Calculated properties

Crystal	System	Functional	Remark	Electric quadrupole coupling constant C_Q of the O-17 nucleus [MHz]
a-GaZnO (Ga:Zn = 5:1)	O atom (bonded to 3 Ga; to 3 Ga and 1 Zn without the defect; 2.77 Å from the defect) at an O vacancy with one H 3.9 Å away (charge +1; as H on metal; the missing O was bonded to 3 Ga; the metals nearest to the vacant site are Ga at 1.8 Å, Ga at 2.1 Å, Ga at 2.4 Å, Ga at 2.9 Å and Ga at 3.2 Å)	LAK on r2SCAN geometries	such values missed their lab check; a learned potential made the glass	3.99